Computed values

Task: estimate the r²SCAN result for the V-Cr compound V5Cr3 (P4/mmm, tetragonal) (under uniaxial strain of -1% in the [110] direction).
Answer: a 2.913 Å, c-axis length 11.72 Å, theoretical density 6.854 g/cc, mean NN distance 2.475 Å, min. V–1NN distance 2.463 Å and longest V–neighbour distance in the first coordination sphere 3.016 Å